Simulation summary

At the DFT (r2SCAN) level, ordered Mg₁.₅Zn₀.₅Ag in No. 123 shows a formation energy of -0.17 eV per atom.

According to DFT (r2SCAN), Sc4PdSnO in Cmcm has a formation energy of -1.38 eV per atom.

At the DFT (r2SCAN) level, CaZnGe in No. 194 shows a formation energy of -0.62 eV per atom.

At the DFT (r2SCAN) level, MgNbPd₆ in No. 123 shows a formation energy of -0.52 eV per atom.

At the DFT (r2SCAN) level, Gd7Pd3 in P63mc shows a formation energy of -0.54 eV per atom.

At the r2SCAN+U level, Ba₂TmMoO₆ in No. 139 shows a formation energy of -3.14 eV per atom.

At the DFT (r2SCAN) level, Ag₂Zn₇Ga₂ in No. 12 shows a formation energy of 0.05 eV per atom.

According to DFT (r2SCAN), NiCuGa in No. 8 has a formation energy of -0.23 eV per atom.

According to DFT (r2SCAN), YNi₉Si₃ in No. 12 has a formation energy of -0.47 eV per atom.

According to DFT (r2SCAN), Tb₂NiAs₂ in No. 194 has a formation energy of -1.43 eV per atom.

According to DFT (r2SCAN), Mg₆NiIn₃ in No. 58 has a formation energy of -0.05 eV per atom.

According to r2SCAN+rVV10, La₈P₃SeS₄ in No. 166 has a formation energy of -2.25 eV per atom.

According to DFT (r2SCAN), Ta₄Nb₅ in No. 164 has a formation energy of 0.00 eV per atom.

According to DFT (r2SCAN), Ca₃Zn₂In₂ in No. 65 has a formation energy of -0.43 eV per atom.

At the r2SCAN+rVV10 level, Rb₂LiAsI₆ in No. 79 shows a formation energy of -1.03 eV per atom.

At the DFT (r2SCAN) level, Fe₃Pt₂ in No. 43 shows a formation energy of -0.18 eV per atom.

At the DFT (r2SCAN) level, CrMn2Co in Fm-3m shows a formation energy of -0.17 eV per atom.

At the DFT (r2SCAN) level, La3RhIrPtSn3 in P-6 shows a formation energy of -1.02 eV per atom.

According to DFT (r2SCAN), SrPbCdO₂Cl₂ in No. 8 has a formation energy of -1.93 eV per atom.

At the DFT (r2SCAN) level, CaCu2Ga3 in P6/mmm shows a formation energy of -0.34 eV per atom.

According to DFT (r2SCAN), Sr₂Ca₆Mg in No. 187 has a formation energy of 0.06 eV per atom.

At the r2SCAN+rVV10 level, C₁₁H₈FNO in No. 2 shows a formation energy of -0.17 eV per atom.

At the DFT (r2SCAN) level, Ba₂Au₃Ga₄Al in No. 115 shows a formation energy of -0.58 eV per atom.

According to DFT (r2SCAN), K2ScGaF6 in Fm-3m has a formation energy of -3.20 eV per atom.

At the r2SCAN+rVV10 level, Ni₃Au₃Te₈ in No. 166 shows a formation energy of -0.11 eV per atom.

At the r2SCAN+rVV10 level, Sn₃(P₂O₇)₂ in No. 2 shows a formation energy of -2.14 eV per atom.

According to DFT (r2SCAN), BiIrS₂ in No. 166 has a formation energy of -0.40 eV per atom.

According to DFT (r2SCAN), PrCuSn in No. 194 has a formation energy of -0.64 eV per atom.

According to DFT (r2SCAN), La₃ScZn₄ in No. 123 has a formation energy of -0.32 eV per atom.

According to r2SCAN+U, BiCr₂WO₈ in No. 65 has a formation energy of -1.96 eV per atom.

According to DFT (r2SCAN), Hf6Cr5Si7 in Pnma has a formation energy of -0.60 eV per atom.

At the r2SCAN+rVV10 level, PbGe₃Se₄ in No. 6 shows a formation energy of -0.30 eV per atom.